aluminum substituted for gallium at the interface of InAs grown on GaSb(001), impurity sheet density 1.33×10¹⁴ cm⁻² by HSE -> E(solute at interface) − E(solute in bulk GaSb) -0.02 eV, change in the band offsets of InAs relative to GaSb -0.01 eV
interface between ScNi₅ and SiGe(110) by r²SCAN -> interfacial energy σ -0.60 J m⁻²